Compound, Symmetry, Method, Result
tetragonal BaAu4Ge3, "P4/mmm, tetragonal", r2SCAN, states at the Fermi level per eV per atom of its element (Ba 5d) 0.41; states at the Fermi level per eV per atom of its element (Au 5d) 0.14; states at the Fermi level per eV per atom of its element (Ge 4s) 0.086; states at the Fermi level per eV per atom of its element (Ge 4p) 0.53
ScNiGe2, Immm, r2SCAN, states at the Fermi level per eV per atom of its element (Sc 3d) 0.64; states at the Fermi level per eV per atom of its element (Ni 3d) 0.34; states at the Fermi level per eV per atom of its element (Ge 4s) 0.034; states at the Fermi level per eV per atom of its element (Ge 4p) 0.21
tetragonal Li3TiPt4, "I4/mmm, tetragonal", r2SCAN, states at the Fermi level per eV per atom of its element (Ti 3d) 0.53; states at the Fermi level per eV per atom of its element (Pt 5d) 0.12
tetragonal Pt5ZnTe, "P4/mmm, tetragonal", r2SCAN, states at the Fermi level per eV per atom of its element (Pt 5d) 0.21; states at the Fermi level per eV per atom of its element (Zn 3d) 0.001; states at the Fermi level per eV per atom of its element (Te 5s) 0.029; states at the Fermi level per eV per atom of its element (Te 5p) 0.072